YSc2Al3N6 (C2/m) (biaxial ε_∥ = -1%, (001) plane) was studied in LDA, where its conduction-band effective mass equals 0.34 m_0.

Within PBEsol, a 2D sheet of PtTe2 (platinum ditelluride) is found to have an electron affinity of 4.06 eV.